According to RPBE, Sb/Pt(111) (single adatom, B step, triangular microfacet) (remark: the same calculation in r2SCAN+rVV10 missed its lab check on barriers; the program warned about an electronic state) has an energy barrier for hops parallel to the step, at its lower edge of 0.483 eV, an E_hop for descent over the step (from the upper edge) of 0.589 eV, an Ehrlich–Schwöbel barrier via hopping (saddle-point energy at the step minus that on the terrace) of 0.347 eV, a step-down diffusion barrier via atomic exchange, relative to the upper-edge site of 0.607 eV and a Schwoebel barrier for exchange at the step edge (descent saddle less terrace saddle) of 0.365 eV.